NiAg<sub>3</sub> (P4/mmm, #123), -0.5% uniaxial strain along [110] by DFT (PBEsol) → mean Fermi velocity ⟨v<sub>F</sub>⟩ 5.405 10⁵ m/s, energy relative to the unstrained structure 0.083 meV/atom, σ (uniaxial, tension positive) -0.353 GPa
InBP<sub>2</sub> (P-6m2, #187) by DFT (LDA) → mean Fermi velocity ⟨v<sub>F</sub>⟩ 3.124 10⁵ m/s
ordered AlP<sub>0.5</sub>Sb<sub>0.5</sub> (R-3m, #166) by DFT (LDA) (remark: doubtful) → mean Fermi velocity ⟨v<sub>F</sub>⟩ 9.875 10⁵ m/s
ordered TiSe<sub>0.5</sub>S<sub>0.5</sub> (Imm2, #44), -0.75% biaxial strain in the (100) plane by r2SCAN+SOC → mean Fermi velocity ⟨v<sub>F</sub>⟩ 2.401 10⁵ m/s
CdSiSb<sub>2</sub> (P4/mmm, #123) by DFT (PBE) (remark: doubtful) → mean Fermi velocity ⟨v<sub>F</sub>⟩ 8.930 10⁵ m/s
MgPb (Pmma, #51), -1.5% biaxial strain in the (001) plane by DFT (PBEsol) → mean Fermi velocity ⟨v<sub>F</sub>⟩ 11.43 10⁵ m/s, energy relative to the unstrained structure 3.406 meV/atom, mean in-plane stress (negative in compression) -1.401 GPa
RuCoAl<sub>2</sub> (Fm-3m, #225) by WC → mean Fermi velocity ⟨v<sub>F</sub>⟩ 4.523 10⁵ m/s
In<sub>2</sub>NSb (P-4m2, #115) by DFT (PBE) → mean Fermi velocity ⟨v<sub>F</sub>⟩ 5.284 10⁵ m/s
CeS (Fm-3m), on the lattice of LaS by DFT (PBEsol) → mean Fermi velocity ⟨v<sub>F</sub>⟩ 1.119 10⁵ m/s, shear modulus (VRH average) 43.33 GPa, VRH-averaged elastic modulus E 101.0 GPa, single-crystal elastic constant C11 155.1 GPa, single-crystal elastic constant C12 -2.16 GPa, single-crystal elastic constant C44 28.41 GPa
Al2CoNi (P4/mmm) by DFT (PBEsol) (remark: doubtful) → mean Fermi velocity ⟨v<sub>F</sub>⟩ 3.818 10⁵ m/s
TiPt3 (Pm-3m), on the lattice of TiCo3 by DFT (PBEsol) → mean Fermi velocity ⟨v<sub>F</sub>⟩ 3.571 10⁵ m/s, ħω_p (directional average) 4.087 eV, orientation-averaged ρλ product 15.88 10⁻¹⁶ Ω m²
Li<sub>2</sub>InSn (Fm-3m, #225) by DFT (LDA) (remark: doubtful) → mean Fermi velocity ⟨v<sub>F</sub>⟩ 11.14 10⁵ m/s
LiGa<sub>2</sub> (P6/mmm, #191) by DFT (PBE) (remark: doubtful) → mean Fermi velocity ⟨v<sub>F</sub>⟩ 9.038 10⁵ m/s
NbP (P6<sub>3</sub>/mmc, #194) by DFT (PBE) (remark: doubtful) → mean Fermi velocity ⟨v<sub>F</sub>⟩ 2.818 10⁵ m/s
GaAlNAs (R3m, #160) by rSCAN (remark: doubtful) → mean Fermi velocity ⟨v<sub>F</sub>⟩ 6.143 10⁵ m/s
CdSb (P4/mmm, #123) by DFT (PBEsol) (remark: doubtful) → mean Fermi velocity ⟨v<sub>F</sub>⟩ 10.04 10⁵ m/s